{"formula": "bare (110)-oriented surface of rutile-structured TiO2", "case": "surface O atom (bonded to 2 Ti, and to Si of the adsorbate; 0.1 Å above the adsorbate-free surface's top heavy atom) beside reacted SiMe3Cl (split into C3H9Si (on O) and Cl (on Ti)), adsorbed at an areal density of 0.87/nm²", "xc": "r²SCAN on r²SCAN+rVV10 geometries", "remark": "other products may be lower", "Bader charge on O in the ground state [e]": -1.42, "O Bader charge (core-hole state, incl. hole charge) [e]": -0.87}
{"formula": "monoclinic ZrO2", "sg": "P21/c", "case": "C on O's site next to Sr on Zr's site, charge -2, on the O site with 4 Zr at 2.15 to 2.27 Å, atom: O with 2 Zr at 1.96 to 2.07 Å and 1 Sr at 2.35 Å, 2.3 Å from the defect", "xc": "DFT (r2SCAN)", "ground-state Bader charge of O [e]": -1.28, "shift in the QTAIM atomic charge of O from its value in the defect-free crystal [e]": 0.02}